Calculated properties

With r2SCAN, we obtain for Ge incorporated on the Si sublattice (Ge_Si) (site 3 of 4) in Ir3RhSi4 (space group #6) (substituted fraction x = 1/16) a cell length a of 5.555 Å, a lattice parameter b of 3.215 Å, a c of 6.306 Å, an average distance from the dopant site to its 8 nearest neighbors of 2.585 Å and a change in average atomic volume of 0.625 %.

With r2SCAN+D3(BJ), we obtain for a free-standing 2D crystal of ordered ZrSe0.75Te1.25 (space group #6) (1L) a cleaving energy of 0.3 J/m².